Computed values

Crystal, Symmetry, System, Theory, Remark, Result
CNaNpO₅, "Pmn2₁, orthorhombic", -, PBEsol+U, doubtful, calculated maximum gap around the Fermi energy 3.790 eV
Al₂Ga₃In₃N₈, "C222, orthorhombic", -, HSE06, -, calculated maximum gap around the Fermi energy 2.214 eV; calculated energy gap between occupied and unoccupied states 2.214 eV
Y3PdIn5, P31m, "neutral Pd interstitial, 27-atom cell, from the pure elements", PET-OMAD-S (machine-learned potential), -, E_f 0.45 eV
AlAsGaN(110) slab, "P222₁, orthorhombic", 3.6 Å film, r²SCAN+rVV10, -, specific surface energy 0.36 J m⁻²
GeNiRh₂, "Fm3̄m, cubic", "neutral Ni vacancy (VNi), 32-atom cell", r²SCAN, -, DOS within ~0.4 eV of EF 0.702 states/eV per atom; DOS spin polarization near EF -60.82 %; total magnetization of the cell 10.44 μ_B; maximum atom-resolved spin moment 0.932 μ_B
B₃CCr₈, "C2, monoclinic", -, r²SCAN, -, formation energy per atom -0.09 eV atom⁻¹
GaPd₂Sc, "P6₃/mmc, hexagonal", -, r²SCAN, -, formation energy per atom -0.88 eV atom⁻¹
HTaTe₂, "R3m, rhombohedral", "neutral H vacancy (VH), 28-atom cell, from the pure elements", HSE06+D3(BJ), doubtful: it includes the strain energy of another functional's geometry, E_f 0.70 eV